Computed values

Cs4Cu4Se5 [C2/m, monoclinic], treated as non-magnetic by r2SCAN meta-GGA => ΔEf -0.76 eV/atom